[DFT-PBE] NbHf2N3 in P-3m1, (10-10) slab, 5.5 Å thin film: mean distance to the nearest neighbour = 2.068 Å, distance between the film's outermost nuclei = 4.279 Å, shortest distance between two atoms = 1.960 Å
[DFT-PBEsol] B2NAs in C2/m, (010) slab, 6.6 Å thin film: mean distance to the nearest neighbour = 1.602 Å, distance between the film's outermost nuclei = 6.045 Å, shortest distance between two atoms = 1.429 Å
[DFT-PBEsol] TiZrSi2 in P2_1/m, (100) slab, 5.1 Å thin film: mean distance to the nearest neighbour = 2.578 Å, distance between the film's outermost nuclei = 3.634 Å, shortest distance between two atoms = 2.550 Å
[DFT (LDA)] ZrN in P63/mmc, (10-10) surface, 8.2 Å film: mean distance to the nearest neighbour = 2.202 Å, distance between the film's outermost nuclei = 6.815 Å, shortest distance between two atoms = 2.169 Å
[DFT-PBE] BiPtTe in P2_13, (001) slab, 13.5 Å thin film: mean distance to the nearest neighbour = 2.749 Å, distance between the film's outermost nuclei = 11.90 Å, shortest distance between two atoms = 2.705 Å
[DFT-PBEsol] Ga4AlSb5 in R3m, (11-20) surface, 6.5 Å film: mean distance to the nearest neighbour = 2.646 Å, distance between the film's outermost nuclei = 4.886 Å, shortest distance between two atoms = 2.632 Å
[DFT-r2SCAN] ZnHg2Te3 in Imm2, (010) slab, 20.6 Å thin film: mean distance to the nearest neighbour = 2.707 Å, distance between the film's outermost nuclei = 18.34 Å, shortest distance between two atoms = 2.624 Å
[DFT (LDA)] MnV in Pm-3m, (110) slab, 9.9 Å thin film (remark: doubtful): mean distance to the nearest neighbour = 2.383 Å, distance between the film's outermost nuclei = 7.935 Å, shortest distance between two atoms = 2.313 Å
[DFT (LDA)] RhMn in Pm-3m, (110) slab, 12.5 Å thin film: mean distance to the nearest neighbour = 2.516 Å, distance between the film's outermost nuclei = 10.57 Å, shortest distance between two atoms = 2.447 Å
[DFT-PBEsol] VTa2 in Fmmm, (001) slab, 6.6 Å thin film: mean distance to the nearest neighbour = 2.621 Å, distance between the film's outermost nuclei = 4.141 Å, shortest distance between two atoms = 2.621 Å
[DFT-PBE] CdZnSe2 in R3m, (11-20) surface, 16.8 Å film: mean distance to the nearest neighbour = 2.510 Å, distance between the film's outermost nuclei = 15.46 Å, shortest distance between two atoms = 2.422 Å
[DFT-PBEsol] NiFeMn in P3m1, (11-20) slab, 3.6 Å thin film (remark: doubtful): mean distance to the nearest neighbour = 2.233 Å, distance between the film's outermost nuclei = 2.307 Å, shortest distance between two atoms = 2.119 Å